DFT results

HfZr3O8 (P-1) by r²SCAN → Fröhlich binding energy for holes 283 meV, electron Fröhlich polaron binding energy 242 meV